Calculated properties

1. low-density non-crystalline InGaZnO₄ (mass density 5.53 g/cm³), O atom (bonded to 1 In, 1 Ga and 2 Zn; 2.81 Å from the defect) at interstitial H (charge -1; as H on metal; nearest metals Zn at 1.6 Å, Zn at 1.7 Å, Zn at 2.5 Å, Zn at 2.9 Å and Zn at 3.1 Å): LAK on r2SCAN geometries (remark: such values missed their lab check; a learned potential made the glass; usually not the lowest form at this charge; includes a lasting rearrangement of the glass) quadrupole coupling C_Q of ¹⁷O 3.49 MHz